Computed values

compound, case, theory, remark, result
Cu(111) (clean surface), "ordered monolayer of the alcohol C10H5F17O (R-OH → RO* + ½ H2, R = 1H,1H,2H,2H-perfluorodecyl)", BEEF-vdW on rev-vdW-DF2 geometries, this kind of calculation missed its lab check, SAM packing density with the lowest energy per adsorbate (2.6 vs 3.04 vs 3.64) 3.04 molecules/nm²
bare Mo(110), "ordered monolayer of C6H6O (R-OH → RO* + ½ H2, R = phenyl)", rev-vdW-DF2, "this kind of calculation missed its lab check; at one density or more, a ring has leant over, and binds through its carbons", SAM packing density with the lowest energy per adsorbate (3.58 vs 4.09 vs 4.77) 4.09 molecules/nm²